formula	space group	system	functional	remark	result
ordered In0.4Ga0.6As	Imm2	+1% equibiaxial strain in (001)	PBEsol	-	volume 25.0 Å³/atom
Fe3Ni5	P4/mmm	-	PBEsol+SOC	-	magnetic moment 1.35 μB/atom
TaMnRh2	P4/mmm	-	r2SCAN	-	formation energy -0.45 eV/atom
MgV2O2F8	C2/m	-	LDA	doubtful: it includes the strain energy of another functional's geometry	formation energy -3.27 eV/atom
Al6NP4As	P3m1	at 6 GPa	CHGNet 0.3.0 (machine-learned potential)	doubtful: it relaxed to a cell whose proportions differ from the given one's by over 8%	volume 18.1 Å³/atom
WAlO4	Cmmm	+0.75% [010] uniaxial strain	r2SCAN+SOC	-	density of states within about 0.2 eV of the Fermi level 0.170 states/eV per atom
Pt4Ni3Sn	I4/mmm	in the ferromagnetic phase	HISS	-	density of states within about 0.4 eV of the Fermi level 0.297 states/eV per atom; spin polarisation near the Fermi level -38.63 %; largest spin moment on one atom 1.338 μB
Ti4AuAsN2	P-6m2	-	r2SCAN	-	volume 13.1 Å³/atom
BaZnBi2	I4/mmm	-	HSE06	-	density of states within about 0.2 eV of the Fermi level 0.097 states/eV per atom
CuPtO3	Cmmm	-	WC	doubtful: it includes the strain energy of another functional's geometry	formation energy -0.62 eV/atom
VFePdNi	P2/m	at the lattice parameters of MnFePdNi	PBEsol	-	magnetic moment 0.61 μB/atom
Sr4CrFeO6	C2/m	+1.6% uniaxial strain along [001]	r2SCANh	-	calculated smallest direct gap 1.481 eV; largest spin moment on one atom 3.583 μB